Calculated properties

fluorinated monoclinic HfO₂(-111) with a surface F density of 18.3 × 10¹⁴ cm⁻², surface F atom (bonded to 2 Hf; 0.3 Å below the adsorbate-free surface's top heavy atom; one of 2 alike) beside intact adsorbed Si(OEt)4, surface coverage 0.76 nm⁻² / HSE06 ΔSCF on r²SCAN+rVV10 geometries (remark: its lab check passed, but had no case like this; the surface is metastable, as it has a lower form; a bond of the surface opens) / F 1s core-level binding energy (CLBE, from the surface's pre-adsorption vacuum level, aligned to one measured peak) 692.64 eV